Sc3Cu8Zn in R3m | DFT (r2SCAN) | permittivity at 633 nm (ε1): -4.6 | permittivity at 633 nm (ε2): 19
SrPdCu2Ga in Imm2 | DFT (r2SCAN) | resistivity times mean free path along worst axis: 20.3 ×10⁻¹⁶ Ω m²
Na3In3CrO8 in R-3m | r2SCAN+U | energy above hull: 82 meV/atom | density: 5.20 g/cm³
La2CoPdO6 in R-3 | r2SCAN+U | electron mass (in the ab plane): 3.1 m_e | electron mass (along c): 2.6 m_e
SrZn2Al4 in Cmmm | DFT (r2SCAN) | volume: 19.2 Å³ per atom
K2SnAs2Se6 in P-3 | r2SCAN+rVV10 shifted to the HSE06 gap | refractive index at 589 nm (across c): 3.18 | refractive index at 589 nm (along c): 2.56
Ba4PSe2Cl in P2/m | r2SCAN+rVV10 | volume: 35.3 Å³ per atom
Li3Nb2VO6 in C2/m | r2SCAN+U | formation energy: -2.52 eV per atom
RbFeF4 (rubidium tetrafluoroferrate(III)) in Pmmn | r2SCAN+U | mean Bader basin volume (Rb): 25.4 Å³ | mean Bader basin volume (Fe): 7.2 Å³ | mean Bader basin volume (F): 14.8 Å³
Ba3MnS5 in I4/mcm | r2SCAN+rVV10 | magnetic moment: 0.00 μB per atom
YAg4Ga2 in Cmmm | DFT (r2SCAN) | states at the Fermi level per eV per atom of its element (Y 4d): 0.97 | states at the Fermi level per eV per atom of its element (Ag 4d): 0.069 | states at the Fermi level per eV per atom of its element (Ga 4s): 0.063 | states at the Fermi level per eV per atom of its element (Ga 4p): 0.61
Ta5Nb4Mo in P4/mmm | DFT (r2SCAN) | absorption of a small sphere in water (400 to 700 nm): 15 μm²/μm³ | absorption of a small sphere in water (700 to 1350 nm): 4.9 μm²/μm³